Simulation summary

OFR2 gives RhCu5 in Cmmm, No. 65 a volume per atom of 11.8 Å^3/atom.
PBEsol gives FrCsPb2F6 in Fm-3m, No. 225 ((111) plane strained biaxially by -2.4%) a volume per atom of 22.1 Å^3/atom.